Relaxed structures from a DFT study of the gas-phase ligand exchange ZrHF3 + BH3 → ZrH2F2 + BH2F

They can include metastable forms and fragments. Learned potentials proposed many of the starting structures.

The reactants' complex (1 B, 3 F, 4 H and 1 Zr atoms, singlet), relaxed in ωB97X-D3(BJ):
9
pbc="F F F"
Zr 0.731 0.434 -0.588
F 0.185 2.162 -1.15
F 2.35 0.598 0.387
F 1.053 -0.629 -2.126
H -0.466 0.535 1.199
B -0.904 -0.537 0.728
H -1.301 -0.259 -0.425
H 0.098 -1.267 0.57
H -1.745 -1.037 1.405
